Computed values

Ti4SnBiN2 [P-6m2]
functional: DFT (r2SCAN)
ΔE$_{f}$: -1.05 eV per atom

Ag$_{12}$Au$_{3}$Sn [P4/mmm]
functional: DFT (r2SCAN)
remark: metallic, and in good metals electrons carry most of the heat
K/μ: 4.23
longitudinal speed of sound: 3.45 km/s
transverse speed of sound: 1.46 km/s
average sound velocity: 1.65 km/s
Debye temperature: 189 K
glass limit of κ$_{lat}$: 0.52 W m⁻¹ K⁻¹